First-principles data

crystal	space group	case	theory	remark	result
Ca2NiO4	Fd-3m	keeping the Sr2NiO4 lattice	optB88-vdW	-	highest spin magnetic moment among all atomic sites 1.940 μ_B
HfSiC2	P63mc	-	LDA	-	me* 0.47 m_0
TiAu4	I4/m	+1.5% [100] uniaxial strain, lateral dimensions fixed	PET-OMAD-S (machine-learned potential)	-	energy difference ΔE with respect to the unstrained lattice 2.312 meV/atom; axial stress under uniaxial loading (tensile positive) 2.949 GPa
CrNiF6	R-3	-2% equibiaxial strain in (0001)	LDA+U	-	total magnetic moment per atom 0.0 Bohr magnetons per atom
Ba3O	Cmme	-	PBEsol	-	wavenumber of the lowest-lying optical phonon at the Brillouin zone centre (negative if imaginary) 31.64 1/cm
ScAg2InS4	P2/m	-	PBEsol	doubtful	hole eff. mass (directional harmonic avg.) 0.523 m_0
TlPbBr3	Pnma	-	r2SCAN	-	formation energy -1.2 eV/atom
HfTe	P4/nmm	-	rSCAN	-	DOS within ~0.2 eV of EF 0.564 states/eV per atom; Fermi velocity averaged over the Fermi surface 3.320 10⁵ m/s
MgTi2B6	P6/mmm	-	LDA	-	DOS within ~0.2 eV of EF 0.197 states/eV per atom
Ba2Pd4AuBi3	P-4m2	-	PBEsol	-	DOS within ~0.2 eV of EF 0.480 states/eV per atom
WCo2Cu	I4/mmm	-	TM	-	volume 12 Å^3/atom
KNaZn3O4	Cm	under biaxial strain of +2.25% in the (001) plane, other dimensions fixed	HSE06	-	theoretical energy band gap 2.7 eV
Pd2AuMg	P42/mmc	+1.5% axial strain in the [110] direction	r2SCAN	-	volume 16 Å^3/atom
B2Al5As4P3	R3m	-	PET-OMat-S (machine-learned potential)	-	bulk modulus B0 81 GPa
MoCr4Zn	F-43m	-	PET-OMat-S (machine-learned potential)	-	volume 13 Å^3/atom
K2SiBr6	I4/m	-	LDA	doubtful	hole eff. mass (directional harmonic avg.) 1.111 m_0
BaMoSe4	I41/a	-	PBEsol	without LO-TO splitting	ω_max(Γ) 353 1/cm
Cs2GeClBr3	Immm	-1% equibiaxial strain in (001)	PET-OMAD-S (machine-learned potential)	-	volume 35 Å^3/atom
Ge5Si10C	P3m1	-	r2SCAN	-	volume 20 Å^3/atom
Zr4MoC4	I4/m	-	PBEsol	-	volume 13 Å^3/atom
Pb3ZnSSe3	Amm2	at 2 GPa	HSE06	-	theoretical smallest valence-to-conduction band gap at the same k-point 0.687 eV
K2Zr2O5	C2/m	-	r2SCAN	-	average Zr-site bond length (5 nearest neighbors) 2.057 Å
Ruddlesden-Popper Sr2TiO4	I4/mmm	+3% shear strain between [110] and [001]	SOGGA11	doubtful	hole eff. mass (directional harmonic avg.) 1.820 m_0
HfNbMn2	P4/mmm	-	r2SCAN	-	total magnetic moment per atom 0.7 Bohr magnetons per atom
FeCo2Pt4Ni	P2/m	+1% equibiaxial strain in (100)	PBEsol	-	DOS within ~0.2 eV of EF 1.160 states/eV per atom; spin polarization P close to the Fermi level -58.07 %; highest spin magnetic moment among all atomic sites 2.894 μ_B; energy difference ΔE with respect to the unstrained lattice 3.244 meV/atom; average in-plane stress (σxx + σyy)/2 (tensile > 0) 3.917 GPa
Cd2Zn3Se3Te2	R3m	-	HSE06	-	theoretical energy band gap 0.9 eV
Mg2Cd2S3Se	Cmm2	-	r2SCAN	-	Debye temperature (elastic) 253.4 K
Ti3Co4	I4/mmm	-	BEEF-vdW	without LO-TO splitting	ω_max(Γ) 280 1/cm
ZrAgZn	P-62m	-	WC	doubtful: it includes the strain energy of another functional's geometry	formation energy -0.1 eV/atom
VS2	R3m	at p = 0.5 GPa	HSE06+D3(BJ)	-	highest spin magnetic moment among all atomic sites 1.133 μ_B
BaTiS4	C2/c	-	PBEsol	-	volume 27 Å^3/atom
ordered Hg0.2Zn0.8S	I-4	-	r2SCAN	-	volume 21 Å^3/atom